DFT results

TaAu (P4/mmm), face: (0 0 1) by DFT-r2SCAN -> surface energy of the lowest termination of (001) 0.65 J/m², work function of the lowest termination of (001) 4.95 eV